Calculated properties

double perovskite TaAlCa₂O₆ was studied in mTASK (remark: doubtful), where its directionally averaged hole effective mass (harmonic mean) equals 3.257 m_e. The (10-10) face of Al₃RuHf₂ (No. 194) (4.5-Å-thick slab) was studied in vdW-DF-cx, where its DOS near E_F (about ±0.2 eV) equals 1.070 states/eV per atom. Within r2SCAN+rVV10, the (001) face of Ni₃Ru₄ (No. 12) (15.2-Å-thick slab) is found to have a DOS near E_F (about ±0.2 eV) of 1.083 states/eV per atom. The (100) face of In₇Au₂Sr₃ (No. 12) (15.0-Å-thick slab) was studied in GGA-PBEsol, where its vacuum work function equals 3.5 eV. The (100) face of Al₃Co₄Ta (No. 139) (6.1-Å-thick slab) was studied in GGA-PBEsol, where its DOS near E_F (about ±0.2 eV) equals 0.676 states/eV per atom and its highest spin magnetic moment among all atomic sites equals 0.000 μ_B. Within r²SCAN, Hg-site Al (site 1 of 6) in ordered HgSe₀.₁₂₅Te₀.₈₇₅ (No. 25) (6.25% Al-doped) is found to have an a-axis lattice constant of 4.625 Å, a length of lattice vector b of 9.272 Å, a cell parameter along the c axis of 12.98 Å, a mean dopant–neighbour distance over the 4 closest atoms of 2.672 Å and a relative change in volume per atom of -0.074 %. Within r2SCAN+rVV10, the (010) face of La₃GeS₂ (No. 71) (8.9-Å-thick slab) is found to have a calculated energy band gap of 0.0 eV. Within r²SCAN, Nb substituting for Ta in Ti3Ta2C4 (C2/m) (1 in 6) is found to have an a-axis lattice constant of 10.21 Å, a length of lattice vector b of 3.108 Å, a cell parameter along the c axis of 7.532 Å, a mean dopant–neighbour distance over the 4 closest atoms of 2.167 Å and a relative change in volume per atom of 0.137 %. BaCaPt2Ga2 (P-3m1) was studied in HSE (remark: doubtful: it includes the strain energy of another functional's geometry), where its formation energy equals -0.9 eV/atom. Within MS-B86bl, the (11-20) face of Al₂C (No. 194) (9.3-Å-thick slab) (remark: doubtful: the gap is so narrow that the bands may be crossed or inverted) is found to have a calculated energy band gap of 0.1 eV. Sc₅GeS₅ (No. 12) was studied in LDA, where its DOS near E_F (about ±0.4 eV) equals 0.227 states/eV per atom. Ca4InSb (P4/mmm) was studied in r2SCAN+D3(BJ)-ATM, where its DOS near E_F (about ±0.4 eV) equals 0.338 states/eV per atom. Ni-site Zn (site 7 of 7) in Ni₇IrGeSi₇ (No. 6) (on 1 of 14 sublattice sites) was studied in GGA-PBEsol, where its substitution energy E_sub equals 1.8 eV. Pt₂HfS₃Se₃ (No. 8) was studied in vdW-DF-C09, where its m_e* equals 0.43 m_e. The (10-10) face of ordered Sn₀.₂₅Ge₀.₇₅ (No. 148) (9.0-Å-thick slab) was studied in GGA-PBEsol, where its vacuum work function equals 4.4 eV. The (100) face of Zn₂MgSe₃ (No. 119) (10.1-Å-thick slab) was studied in HSE, where its ionization potential (IP) equals 6.5 eV. Sc-site Nb in delafossite CuScO₂ (No. 166) (on 1 of 7 sublattice sites) was studied in r²SCAN, where its substitution energy E_sub equals 4.4 eV. Within r²SCAN, the (010) face of ordered Mg₀.₂Zn₀.₈O (No. 71) (4.3-Å-thick slab) is found to have an ionization potential (IP) of 5.2 eV. BaPt2As2 (I4/mmm) was studied in MACE-MPA-0 (machine-learned potential), where its C44 equals 35.33 GPa, its Voigt-Reuss-Hill Poisson ratio ν_VRH equals 0.345, its polycrystalline longitudinal sound velocity equals 3.484 km s⁻¹, its speed of sound (shear waves, polycrystal) equals 1.696 km s⁻¹ and its Debye characteristic temperature from elastic data equals 203.9 K. The (11-20) face of HgBeS₂ (No. 160) (3.7-Å-thick slab) was studied in GGA-PBEsol, where its CBM depth below vacuum equals 3.9 eV. AlZrHf (No. 194) was studied in PET-OMAD-S (machine-learned potential), where its Debye characteristic temperature from elastic data equals 315.6 K. Within r²SCAN, Ga₂InBaGe (No. 5) is found to have an a-axis lattice constant of 6.809 Å, a length of lattice vector b of 10.59 Å and a cell parameter along the c axis of 4.774 Å. Rh₃Ti₂Y (No. 123) was studied in MACE-MPA-0 (machine-learned potential), where its shear modulus (VRH average) equals 36.39 GPa, its VRH-averaged elastic modulus E equals 100.3 GPa, its C11 equals 185.1 GPa, its C12 equals 112.1 GPa, its C13 equals 108.5 GPa and its C33 equals 215.0 GPa. Within HSE, the (100) face of ZnNi₄O₅ (No. 12) (12.8-Å-thick slab) (remark: not the ground state; doubtful) is found to have a calculated energy band gap of 1.0 eV.